SiO2 (amorphous, 4.1 surface OH per nm²), C atom (in a molecule with no bond to the surface; bonded to 2 H, N and C; one of 2 alike) of intact adsorbed trimethyl(pyrrolidino)silane, coverage 0.69 per nm²
functional: HSE06 ΔSCF on r2SCAN+rVV10 geometries
remark: its lab check passed, but had no case like this; one small patch, and a learned potential made the glass; the surface is metastable, as it has a lower form; at best metastable, as a reacted form is lower
C 1s XPS peak position on a binding-energy scale zeroed at the adsorbate-free surface's vacuum level and calibrated with one measured line: 291.12 eV